First-principles data

Compound & Space group & Functional & Remark & Electronic density of states near the Fermi level (within about 0.2 eV) [states/eV per atom] \\
\hline
La2PtO4 & I4/mmm & GGA-PBEsol & doubtful & 0.163 \\